Computed values

When CaRhCu (Pnma) is calculated with r2SCAN, from the Fermi surface, the mean plasma energy ħω_p is 2.02 eV. When cubic IrLiSc2 (Fm-3m, cubic) is calculated with r2SCAN, from the Fermi surface, the mean plasma energy ħω_p is 4.01 eV.